DFT results

Formula & Symmetry & Theory & Result \\
\hline
ErCuSi & P63/mmc, No. 194 & r2SCAN & ε1 at 633 nm -9.5; imaginary permittivity ε″ at 633 nm 17 \\
TiSe5 & Cmcm, No. 63 & r2SCAN+rVV10 & elastic shear modulus 16.2 GPa; elastic modulus (E) 41.5 GPa; Poisson's ratio 0.28; volumetric mass density 5.03 g/cc; bulk modulus under hydrostatic loading 26.1 GPa; AU 16 \\
CrO(PO4) & Pnma, No. 62 & r2SCAN+U & elastic stiffness C44 28.9 GPa; elastic stiffness C55 34.4 GPa; elastic stiffness C66 33.9 GPa \\
C15H13FN2S & P-1, No. 2 & HSE06 & calculated minimum vertical gap between the valence and conduction bands 3.60 eV; calculated SOC-corrected band gap 3.60 eV \\